Calculated properties

## ordered TiS0.5Se0.75Te0.75 (P3m1, No. 156), Sb at the Ti position (next to 3 S and 3 Se), with 6.25% antimony
rVV10 results
density of states within about 0.4 eV of the Fermi level: 0.635 states/eV per atom